Computed values

compound; space group; case; method; remark; result
BAs; P63/mmc; nanosheet, layer number N = 1; rev-vdW-DF2; doubtful; E_f 0.52 eV per atom
CdZnS2; P3m1; (11-20) surface plane, 7.9 Å thick layer; PBEsol; -; EA 3.99 eV